Task: estimate the GGA-PBEsol result for Hf2FeIr2CoGa2 (space group P-4m2).
Answer: a 4.330 Å, unit-cell parameter c 6.154 Å, ρ 14.33 g/cm3 and avg. NN distance r_NN 2.655 Å

Task: estimate the vdW-DF2 result for the La-Ni-Au compound La2Ni2Au3 (space group C2/m) (remark: doubtful: it includes the strain energy of another functional's geometry).
Answer: enthalpy of formation -0.54 eV atom⁻¹

Q: What does rMS-RPBEl give for SrPdS2O (space group Cmcm) (on the lattice of SrNiS2O)?
A: The density of states within about 0.2 eV of the Fermi energy is 0.377 states/eV per atom.

Task: estimate the r²SCAN result for the V-Al compound V2Al (space group I4/mcm) (remark: doubtful).
Answer: enthalpy of formation 0.01 eV atom⁻¹